DFT results

Within r²SCAN+U+rVV10 fit to orders, Monte Carlo, α-Fe₂O₃ (R3̄c, No. 167) (transition: Néel) is found to have a Néel temperature TN from a fit to the energies of magnetic orderings of 798 K. As measured, it has a Néel temperature of 953 K (α, rhombohedral, canted sublattices).
Within r²SCAN fit to orders, Monte Carlo, NiAs-type MnSe (transition: Néel) is found to have a Néel temperature TN from a fit to the energies of magnetic orderings of 478 K. Experimentally, MnSe (Fm-3m) has a Néel temperature of 160 K (lower of two listed transition temperatures).